amorphous InGaZnO$_{4}$ generated with a cooling rate of 3 K/ps, O atom (neighbours Ga at 1.88 Å (which has 4 O), Zn at 2.00 Å (3 O), Zn at 2.10 Å (4 O), In at 2.18 Å (5 O); 2.97 Å from the defect) at an O vacancy (charge +2; the missing O was bonded to 1 In, 1 Ga and 2 Zn; nearest metals Zn at 2.2 Å, In at 2.5 Å, Ga at 2.7 Å, Zn at 3.0 Å and In at 3.5 Å) by r2SCAN (remark: such values missed their lab check; a learned potential made the glass; includes a lasting rearrangement of the glass) -> quadrupole coupling C_Q of ¹⁷O -2.29 MHz, field-gradient asymmetry η 0.59
amorphous In-Zn oxide (In:Zn = 2:1), O atom (bonded to 3 In and 1 Zn; 2.85 Å from the defect) at an O vacancy (charge 0; the missing O was bonded to 3 In; nearest metals In at 1.4 Å, In at 2.1 Å, In at 2.4 Å, In at 3.3 Å and In at 3.3 Å) by LAK on r2SCAN geometries (remark: such values missed their lab check; a learned potential made the glass) -> quadrupole coupling C_Q of ¹⁷O 2.13 MHz
amorphous In-Ga-Zn oxide (In:Ga:Zn = 5:1:3), O atom (bonded to 3 In; 2.69 Å from the defect) at an O vacancy (charge +2; the missing O was bonded to 4 In; nearest metals In at 2.1 Å, In at 2.4 Å, In at 2.5 Å, In at 2.6 Å and Zn at 3.7 Å) by HSE06 on r2SCAN geometries (remark: such values missed their lab check; a learned potential made the glass) -> quadrupole coupling C_Q of ¹⁷O 5.38 MHz
amorphous In-Zn oxide (In:Zn = 5:1), O atom (bonded to 2 In and 1 Zn; to 3 In and 1 Zn without the defect; 2.20 Å from the defect) at interstitial H (charge -1; as a hydroxyl; nearest metals Zn at 2.4 Å, Zn at 2.5 Å, In at 2.7 Å, In at 2.7 Å and In at 3.5 Å) by HSE06 on r2SCAN geometries (remark: such values missed their lab check; a learned potential made the glass; it may ionize in a larger cell; metals trap two of the electrons, and in HSE06 such forms are almost never as stable as charge +1; includes a lasting rearrangement of the glass) -> quadrupole coupling C_Q of ¹⁷O -4.07 MHz
amorphous In-Ga-Zn-O (In:Ga:Zn = 1:3:6), O atom (bonded to 1 In and 3 Zn; 3.62 Å from the defect) at an O vacancy (charge 0; the missing O was bonded to 1 Ga and 3 Zn; nearest metals Zn at 1.5 Å, Zn at 1.6 Å, Zn at 1.9 Å, Ga at 2.6 Å and Zn at 3.1 Å) by r2SCAN (remark: such values missed their lab check; a learned potential made the glass; includes a lasting rearrangement of the glass) -> quadrupole coupling C_Q of ¹⁷O -1.96 MHz, field-gradient asymmetry η 0.48
amorphous In-Ga-Zn-O (In:Ga:Zn = 2:2:1), O atom (bonded to 1 In and 3 Ga; to 3 Ga without the defect; 3.69 Å from the defect) at interstitial H (charge -1; as H on metal; nearest metals Ga at 1.6 Å, In at 1.9 Å, Ga at 2.7 Å, Zn at 3.1 Å and Ga at 3.2 Å) by HSE06 on r2SCAN geometries (remark: such values missed their lab check; a learned potential made the glass; usually not the lowest form at this charge) -> quadrupole coupling C_Q of ¹⁷O 2.24 MHz
amorphous In-Ga-Zn-O (In:Ga:Zn = 1:3:2), O atom (bonded to 2 Ga and 2 Zn at 1.89 to 2.16 Å), defect-free quenched configuration #2 by LAK on r2SCAN geometries (remark: such values missed their lab check; a learned potential made the glass) -> quadrupole coupling C_Q of ¹⁷O 3.74 MHz
amorphous In-Ga-Zn oxide (In:Ga:Zn = 2:1:1), O atom (bonded to 3 In at 2.07 to 2.11 Å), defect-free, quenched sample 3 by r2SCAN (remark: such values missed their lab check; a learned potential made the glass) -> quadrupole coupling C_Q of ¹⁷O 3.80 MHz, field-gradient asymmetry η 0.69
In-Zn-O in the amorphous phase (In:Zn at. ratio 1:3), O atom (bonded to 1 In and 3 Zn; 3.72 Å from the defect) at interstitial H (charge +1; as a hydroxyl; nearest metals Zn at 2.4 Å, Zn at 2.4 Å, Zn at 2.4 Å, In at 2.5 Å and In at 2.7 Å) by r2SCAN (remark: such values missed their lab check; a learned potential made the glass) -> quadrupole coupling C_Q of ¹⁷O 2.05 MHz, field-gradient asymmetry η 0.79
amorphous In-Ga-Zn-O (In:Ga:Zn = 1:1:2), O atom (bonded to 1 In, 1 Ga and 2 Zn at 1.88 to 2.28 Å), defect-free quenched configuration #2 by HSE06 on r2SCAN geometries (remark: such values missed their lab check; a learned potential made the glass) -> quadrupole coupling C_Q of ¹⁷O -3.83 MHz
Ga-Zn-O in the amorphous phase (Ga:Zn at. ratio 1:5), O atom (bonded to 1 Ga and 3 Zn; 3.86 Å from the defect) at interstitial H (charge +1; as a hydroxyl; nearest metals Zn at 2.4 Å, Zn at 2.4 Å, Zn at 2.6 Å, Zn at 2.8 Å and Zn at 2.8 Å) by HSE06 on r2SCAN geometries (remark: such values missed their lab check; a learned potential made the glass; includes a lasting rearrangement of the glass) -> quadrupole coupling C_Q of ¹⁷O 2.84 MHz